Computed values

At the DFT (PBE) level, the neutral Ga self-interstitial in ordered In0.25Ga0.75Sb (Amm2) (32-atom cell, from the pure elements) (remark: doubtful) shows a formation energy E_f of 1.13 eV.
At the PBE0@PBE level, a neutral N vacancy in AlBN2 (P-4m2) (32-atom cell) shows a theoretical largest E_g near the Fermi energy of 2.067 eV, a theoretical E_gap (HOMO-LUMO) of 1.568 eV, a net μ_spin per cell of 0.999 μ_B and a maximum spin magnetic moment on a single atom of 0.057 μ_B.
According to r2SCAN meta-GGA, a neutral Ti-on-Ru antisite in Heusler TiRu2Al (32-atom cell) has a mean radial displacement of the defect's first coordination shell (positive outward) of 0.091 Å and a maximum atomic displacement in the host lattice of 0.095 Å.
At the DFT (PBE) level, Si substituting for Al in Ag2AlGaTe4 (I-4) (1 in 4) shows an energy of substitution of 1.83 eV.